First-principles data

Crystal  Symmetry  Method  Result
monoclinic Mn$_3$Al$_4$  No. 12  r²SCAN + SOC  magnetic anisotropy constant K 0.31 MJ/m³; anisotropy energy E$_{ani}$ 0.064 meV per magnetic atom
MgCrIr4Ga2  P4/mmm, #123  r²SCAN + SOC  magnetic anisotropy constant K 4.32 MJ/m³; anisotropy energy E$_{ani}$ 3.0 meV per magnetic atom
C36 ScFe$_2$  No. 194  r²SCAN + SOC  magnetic anisotropy constant K 0.18 MJ/m³; anisotropy energy E$_{ani}$ 0.025 meV per magnetic atom; anisotropy field B$_a$ 0.51 T; magnetic hardness parameter 0.53; BH_max limit 160 kJ/m³
orthorhombic Sc$_2$MgCo$_2$  No. 71  r²SCAN + SOC  magnetic anisotropy constant K 0.10 MJ/m³; anisotropy energy E$_{ani}$ 0.027 meV per magnetic atom